CuErBaS<sub>3</sub> (Cmcm) by DD-r²SCANH (remark: 4f levels left out) → calculated band gap 2.4 eV
TmP<sub>5</sub> (P2<sub>1</sub>/m) by HSE06 hybrid DFT (remark: 4f levels left out) → calculated band gap 0.7 eV
Y31TiAg32 (Im-3m) by DFT-LDA → calculated band gap 0.0 eV
Sr4Al6MoO16 (I-4m2) by HSE06 hybrid DFT → calculated band gap 5.1 eV